When Sn2Pb2MgSe5 [No. 160] (on the lattice of MgCd2Sn2Se5) is calculated with r2SCAN, the average nearest-neighbor distance is 2.864 Å and the mean bond length between the Pb site and its 6 nearest neighbours is 2.972 Å.
When GaAgSSe [No. 24] (on the lattice of AgInSSe) is calculated with r2SCAN, the average nearest-neighbor distance is 2.487 Å and the mean bond length between the Ga site and its 4 nearest neighbours is 2.437 Å.
We ran r2SCAN on MoW3 [No. 65] (on the lattice of W3Cr) and found that its average nearest-neighbor distance is 2.662 Å and its mean bond length between the Mo site and its 14 nearest neighbours is 2.860 Å.
When CrB-type nickel monoboride (+4.5% shear strain between [100] and [010]) is calculated with r2SCAN, the average nearest-neighbor distance is 1.934 Å, the shortest bond length from B to its first coordination sphere is 1.783 Å and the longest B–X distance (X = first-shell neighbor) is 1.783 Å.